{"formula": "orthorhombic Y2Ag7", "sg": "Cmcm", "xc": "r2SCAN", "average Bader charge of Y [e]": 1.70, "average Bader charge of Ag [e]": -0.49}
{"formula": "monoclinic Yb2Cu(BO3)2", "sg": "C2/m", "xc": "r2SCAN", "average Bader charge of Yb [e]": 1.91, "average Bader charge of Cu [e]": 0.78, "average Bader charge of B [e]": 2.39, "average Bader charge of O [e]": -1.56}
{"formula": "Sr8AuN2", "sg": "C2/m", "xc": "r²SCAN+rVV10", "average Bader charge of Sr [e]": 0.77, "average Bader charge of Au [e]": -1.99, "average Bader charge of N [e]": -2.10}
{"formula": "rhombohedral SrPd4CuIn2", "sg": "R-3m", "xc": "r2SCAN", "average Bader charge of Sr [e]": 1.39, "average Bader charge of Pd [e]": -0.65, "average Bader charge of Cu [e]": 0.20, "average Bader charge of In [e]": 0.51}
{"formula": "Ba8As4Br3Cl", "sg": "R-3m", "xc": "r²SCAN+rVV10", "average Bader charge of Ba [e]": 1.36, "average Bader charge of As [e]": -1.87, "average Bader charge of Br [e]": -0.85, "average Bader charge of Cl [e]": -0.88}
{"formula": "orthorhombic La2NiGe3", "sg": "Pmm2", "xc": "r2SCAN", "average Bader charge of La [e]": 1.49, "average Bader charge of Ni [e]": -0.59, "average Bader charge of Ge [e]": -0.80}
{"formula": "orthorhombic KSrF3", "sg": "Pnma", "xc": "r2SCAN", "average Bader charge of K [e]": 0.89, "average Bader charge of Sr [e]": 1.70, "average Bader charge of F [e]": -0.86}
{"formula": "tetragonal BiUTe", "sg": "P4/nmm", "xc": "r²SCAN+rVV10", "average Bader charge of Bi [e]": -0.47, "average Bader charge of U [e]": 1.59, "average Bader charge of Te [e]": -1.12}
{"formula": "trigonal Ni10ZnP3", "sg": "P-3m1", "xc": "r2SCAN", "average Bader charge of Ni [e]": 0.08, "average Bader charge of Zn [e]": 0.36, "average Bader charge of P [e]": -0.39}
{"formula": "orthorhombic Zr3Pd2N", "sg": "Cmmm", "xc": "r2SCAN", "average Bader charge of Zr [e]": 1.48, "average Bader charge of Pd [e]": -1.25, "average Bader charge of N [e]": -1.95}
{"formula": "monoclinic TlCuF5", "sg": "C2/c", "xc": "r²SCAN+U", "average Bader charge of Tl [e]": 1.96, "average Bader charge of Cu [e]": 1.50, "average Bader charge of F [e]": -0.69}
{"formula": "monoclinic Ba6PTe2Br3", "sg": "C2/m", "xc": "r²SCAN+rVV10", "average Bader charge of Ba [e]": 1.30, "average Bader charge of P [e]": -2.00, "average Bader charge of Te [e]": -1.49, "average Bader charge of Br [e]": -0.93}
{"formula": "orthorhombic Fe2CoNi5", "sg": "Pbam", "xc": "r2SCAN", "average Bader charge of Fe [e]": 0.48, "average Bader charge of Co [e]": 0.01, "average Bader charge of Ni [e]": -0.19}
{"formula": "LaPdGe2", "sg": "Cmcm", "xc": "r2SCAN", "average Bader charge of La [e]": 1.57, "average Bader charge of Pd [e]": -0.83, "average Bader charge of Ge [e]": -0.37}
{"formula": "triclinic Gd10C4Cl17", "sg": "P-1", "xc": "r²SCAN+rVV10", "average Bader charge of Gd [e]": 1.85, "average Bader charge of C [e]": -1.43, "average Bader charge of Cl [e]": -0.75}
{"formula": "monoclinic SrPd7Sn2P2", "sg": "C2/m", "xc": "r2SCAN", "average Bader charge of Sr [e]": 1.46, "average Bader charge of Pd [e]": -0.33, "average Bader charge of Sn [e]": 0.66, "average Bader charge of P [e]": -0.25}